Calculated properties

| formula | system | method | remark | net Mo growth per cycle (400 °C) [atoms/nm²] | net Si growth per cycle (400 °C) [atoms/nm²] |
|---|---|---|---|---|---|
| three-step thermal ALD process for MoSi2 with a MoO2Br2 dose, a SiCl4 dose and a H2 dose, in that order, on Mo/Si-terminated tetragonal MoSi2(110) | doses: 10 Pa for 2 s then 100 Pa for 10 s then 100 Pa for 10 s, with 5 s purges | a mean-field microkinetic model on RPBE//rev-vdW-DF2 (worse than guessing on published processes) | this model missed its lab check; etching; that may be false, as this functional puts deposition too far uphill; etching may be this functional's error | -1.4 | -2.7 |